Calculated properties

compound, space group, theory, computed Eg [eV]
Cs2HgFeBr6, I4/mmm, hybrid DFT (HSE06), 1.86
MgInVCl6, C2, hybrid DFT (HSE06), 1.60